{"formula": "gaseous TiF4(CO)⁻", "case": "doublet, in loosely held pieces, anion of: carbonyltetrafluorotitanium", "xc": "ωB97X-D3(BJ)", "shortest titanium–fluorine distance [Å]": 1.868, "d(Ti–C) [Å]": 3.770}